First-principles data

all-electron r2SCAN ΔSCF on r2SCAN+rVV10 geometries run on gaseous fluorotrimethylsilane (SiMe3F), Si atom (bonded to F and 3 C), isolated molecule finished: Si 2p3/2 BE shift from Si with 4 bonded H neighbors in SiH4 vapor = -0.19 eV
r2SCAN+rVV10 run on adsorbate-free β-Si3N4(10-10), etch step SF6(g) → F (on 1 Si) + SF5 (near the surface, with no covalent bond to it), with the surface's N-Si and N-Si parted (SF6 breaking its S-F bond), 1.32 nm² cell finished: computed electronic gap of the starting thin slab model, counting surface states = 1.86 eV, computed band gap of the thin slab with adsorbed products, including surface states = 0.61 eV
LDA run on Eu-doped tetragonal (P42/nmc) ZrO2 with Eu on 6.25% of cation sites and compensating vacancies on 1.56% of O sites, stress-free, one quasi-random Zr30Eu2O63 cell (remark: the same calculation in r2SCAN+rVV10 missed its lab check) finished: mean static relative permittivity at constant strain = 36.0, smallest principal value of εr^S (static) = 24.4, ε2^S (static, ε1^S ≤ ε2^S ≤ ε3^S, principal values) = 39.0, largest principal static dielectric constant at fixed strain = 44.6
r2SCAN+rVV10 run on planar-constrained hexagonal h-GaN with 25% of the cations replaced by Be and 25% by Hf, stress-free, one quasi-random Ga24Be12Hf12N48 cell (remark: not checked against measurements) finished: ΔE vs. wurtzite (B4) = 221.4 meV per formula unit
BEEF-vdW on rescaled rev-vdW-DF2 geometries run on Ga in place of one Si atom 5.6 Å below the Si-terminated ZrSi2(021) surface, axes c < a < b (remark: the same calculation in rev-vdW-DF2 missed its lab check on pure metals) finished: substitutional impurity formation energy (μ_Ga set by gaseous GaH3 minus 3/2 H2, μ_Si by bulk solid Si) = -1.03 eV
RPBE//r2SCAN+rVV10 run on fluorinated rutile SnO2(110), with 9.3 F per nm², reaction Sn(OiPr)* + 3 F* → Sn vacancy + SnF3(OiPr)(g) at a top Sn atom (originally bonded to 5 O and 1 F), 1.29 nm² cell (remark: not checked against measurements; a state may be metastable; sensitive to the slab's thickness) finished: energy change on desorption of the etch product = 2.30 eV
TASK run on N dangling bond (backed by two Si) near the interface of SiO2 on Si3N4 (model 2), 1.6 Å into the amorphous Si3N4 from interface 2 (remark: one site in one model; shallow levels aren't counted) finished: stable defect charge at EF − EV = 0, with EV that of a-Si3N4 = 0.00 e, charge state of lowest formation energy at the conduction band minimum of amorphous Si3N4 = -1 e
r2SCAN+rVV10 with HSE06 band edges run on GeAsSe in Pnna, orthorhombic, Si in an interstitial position (Si_i), in the growth that favours it most, with chemical potentials relative to the elements of -0.51 eV for Si (remark: a lower state may be missing; not checked against measurements) finished: E_form at the VBM (q = -1) = 4.23 eV, E_form at the VBM (q = -2) = 5.87 eV
r²SCAN run on amorphous Ga-Zn oxide (Ga:Zn = 2:1), O atom (bonded to 2 Ga and 1 Zn; 3.21 Å from the defect) at an O vacancy (charge 0; the missing O was bonded to 2 Ga and 1 Zn; nearest metals Ga at 1.4 Å, Ga at 1.7 Å, Zn at 2.3 Å, Ga at 3.1 Å and Ga at 3.1 Å) (remark: such values missed their lab check; a learned potential made the glass) finished: NQCC C_Q for ¹⁷O = 5.12 MHz, electric field gradient asymmetry parameter = 0.14
HISS run on 4H-SiC, F–F defect pair (F_C–F_i), on the quasi-cubic site of C, net spin 0 μB at charge +2 and 1 μB at charge +1 (remark: such values missed their lab check) finished: photon energy of vertical emission on electron capture at charge +2, if radiative = 0.71 eV, vertical electron photoionization energy of the defect in charge state +1 = 1.06 eV, vertical emission energy for radiative capture of a hole by the defect in charge state +1 = 2.63 eV, vertical absorption energy for exciting a valence band electron to the defect at charge +2 = 2.97 eV
HSE06 ΔSCF on r2SCAN+rVV10 geometries run on amorphous InGaZnO4 bearing 6.9 OH groups per square nanometer, Ru atom (in a molecule with no bond to the surface; bonded to 10 C) of intact adsorbed RuCp2, coverage 0.86 per nm² (remark: not checked against measurements; one small patch, and a learned potential made the glass; the surface is metastable, as it has a lower form; less sure for a transition metal in a compound) finished: core-level Ru 3d5/2 binding-energy shift (relative to Ru bonded to 10 C in gaseous RuCp2) = -0.38 eV
r²SCAN run on a-GaZnO (Ga:Zn = 5:1), O atom (neighbours Ga at 1.88 Å (which has 5 O), Zn at 1.91 Å (4 O), Ga at 2.01 Å (5 O)), defect-free, quenched sample 3 (remark: not checked against measurements; a learned potential made the glass) finished: initial-state O 1s core-level shift (CLS) from the mean O binding energy in the defect-free film = -0.64 eV
RPBE at r2SCAN's lattice run on GaAs, Mg–Si defect pair (Mg_Ga–Si_Ga), charge 0, Cs symmetry finished: mean bond length d_Si–As from the defect Si to its 4 nearest As atoms (64-atom host supercell, 1×1×1 k-mesh) = 2.385 Å, mean bond length d_Mg–As from the defect Mg to its 4 nearest As atoms (64-atom host supercell, 1×1×1 k-mesh) = 2.521 Å
HSE06 run on monoclinic HfO2, Si–W defect pair (Si_Hf–W_Hf), net spin 2 μB at charge 0 and 1 μB at charge -1, in a metastable form at charge -1 (remark: the host also self-traps holes; such values missed their lab check) finished: PL FWHM (0 K, hole capture, initial charge -1) = 0.48 eV
HSE06+rVV10 on r2SCAN+rVV10 geometries run on isolated Ca atom on a suspended pristine GaS monolayer (remark: not checked against measurements) finished: Eb for penetration through the sheet, from the landing site = 2.45 eV
HSE06 ΔSCF on r2SCAN+rVV10 geometries run on hydroxylated m-ZrO2(-111) at a bridging OH coverage of 4.5 nm⁻², surface O atom (bonded to 3 Zr, and to B of the adsorbate; 0.9 Å below the adsorbate-free surface's top heavy atom) beside intact adsorbed BF3, coverage 0.75 per nm² (remark: its lab check passed, but had no case like this; a bond of the surface opens) finished: O 1s BE (vs. E_vac of the adsorbate-free surface, one-point calibration to experiment) = 536.13 eV, ΔEB(O 1s) relative to the substrate line = 1.50 eV